WRhNi6 in I4/mmm, (100) surface, 7.3 Å film; DFT-r2SCAN; N(E) within ~0.2 eV of E_F 1.048 states/eV per atom; near-E_F spin polarization -38.14 %; largest on-site spin moment 0.575 μ_B
Hf3S4Te2 in C2/m, no. 12; HSE06+D3(BJ); N(E) within ~0.2 eV of E_F 0.043 states/eV per atom